Computed values

When the surface reaction CH3C(C)CH3_ads → CH3C(C)CH2_ads + H_ads on single-crystal Ru(0001) is calculated with harmonic transition-state theory on optB88-vdW//rev-vdW-DF2 (remark: the same calculation in rev-vdW-DF2 missed its lab check on barriers), the log10 of the forward rate constant in s⁻¹ (200 °C) is 5.2, the log10 of the forward rate constant in s⁻¹ (300 °C) is 6.5, the log10 of the forward rate constant in s⁻¹ (400 °C) is 7.5 and the log10 of the backward rate constant in s⁻¹ (300 °C, per site at unit coverages) is 4.9.
When the step in which adsorbed BH3 and adsorbed F react to give adsorbed BH2 and adsorbed HF on Mo(110) is calculated with harmonic transition-state theory on RPBE//rev-vdW-DF2, the log10 of the forward rate constant in s⁻¹ (200 °C, per site at unit coverages) is -1.7, the log10 of the forward rate constant in s⁻¹ (300 °C, per site at unit coverages) is 1.2, the log10 of the forward rate constant in s⁻¹ (400 °C, per site at unit coverages) is 3.1 and the log10 of the backward rate constant in s⁻¹ (300 °C, per site at unit coverages) is 10.1.